At the r2SCAN+rVV10 level, the etch step (*NH)2(*O)Si(OH) + HF(g) → (*NH)2(*O)SiF + H2O(g) (HF replacing OH, with a neighbouring group of the surface as the proton's relay) on Si2N2O (amorphous, surface groups per nm²: 1.7 NH2, 3.4 OH, 3.4 NH) (at the Si that starts bonded to O at 1.62, O at 1.66, N at 1.70 and N at 1.73 Å, whose 1.62 Å bond breaks, 1.18 nm² cell) (remark: its edge-sharing tetrahedra may be unusually reactive; one patch of a glass that a learned potential made; one site of one small amorphous model; the surface is metastable, as it has a lower form) shows a length of the newly formed Si–F bond in the product of 1.59 angstrom and a length of the newly formed N–H bond in the product of 1.02 angstrom.
According to r2SCAN+rVV10, the etch step (*Si)3SiF + HF(g) + NH3(g) → (*Si)2SiF2 + *SiH + NH3(g) (HF breaking the Si-Si back bond, with NH3 as the proton's relay) on Si(111), with one H on each top Si atom (1.15 nm² cell) has a length of the newly formed Si-F bond in the product of 1.61 angstrom and a length of the newly formed Si-H bond in the product of 1.50 angstrom.
At the r2SCAN+rVV10 level, the etch step (*O)2SiF2 + HF(g) + NH3(g) → (*O)SiF3 + *OH + NH3(g) (HF breaking the Si-O back bond, with NH3 as the proton's relay) on α-quartz SiO2(0001) slab terminated with 9.7 fluorine atoms per nm² (1.44 nm² cell) shows a length of the newly formed Si–F bond in the product of 1.58 angstrom and a length of the newly formed O–H bond in the product of 0.96 angstrom.
At the r2SCAN+rVV10 level, the etch step (*Si)2SiF2 + HF(g) → (*Si)SiF3 + *SiH (HF breaking the Si-Si back bond; once the site has reacted with 1 HF) on Si0.5Ge0.5(100)-(2×1), with one H on each dimer atom (at the Si that starts bonded to F at 1.60, F at 1.61, Si at 2.34 and Si at 2.35 Å, whose 2.35 Å bond breaks, 1.22 nm² cell) (remark: one random arrangement of the alloy) shows a length of the newly formed Si–F bond in the product of 1.58 angstrom and a length of the newly formed Si–H bond in the product of 1.49 angstrom.
At the r2SCAN+rVV10 level, the etch step (*N)2(*NH)SiF + HF(g) → (*N)2SiF2···*NH2 (HF adding across the Si-N back bond (to *NH); biaxially strained by +4%) on β-Si3N4(0001) with 6.0 NH2 and 6.0 NH per nm² (1.62 nm² cell) shows a length of the newly formed Si–F bond in the product of 1.71 angstrom and a length of the newly formed N–H bond in the product of 1.03 angstrom.
According to r2SCAN+rVV10, the etch step (*C)3SiH + HF(g) + H2O(g) → (*C)3SiF + H2(g) + H2O(g) (HF replacing H, with H2O as the proton's relay) on hydrogen-terminated 4H-SiC(0001) with one Si-H bond per top-layer Si atom (0.98 nm² cell) (remark: on the hexagonally stacked one of this polytype's two terraces) has a length of the newly formed Si–F bond in the product of 1.61 angstrom.